Simulation summary

According to r2SCAN+rVV10, beryllium-doped tetragonal ZrO2 (space group P42/nmc) with Be on 3.12% of its cation sites and compensating vacancies on 1.56% of its O sites (film constrained in plane to the (111) net of the polar phase, biaxially strained by 0%, own lowest-energy orientation, alloy modeled by one Zr31BeO63 SQS) has a Bader charge of Be (average) of 1.76 e.